Computed values

| crystal | space group | functional | result |
|---|---|---|---|
| rhombohedral scandium bismuth iron oxide (ScBi2FeO6) | R3 | PBEsol+U | directionally averaged hole effective mass (harmonic mean) 1.573 m₀; maximum site-projected spin moment 4.182 μB |
| high-temperature clinopyroxene CrLiO6Si2 | - | r2SCAN meta-GGA | net spin moment 0.30 μB/atom |